Computed values

1. Al2B4As5P [Cm]: HSE06 energy of mixing from AlB2As3 and AlB2P3 in the P3m1 structure 14.18 meV/atom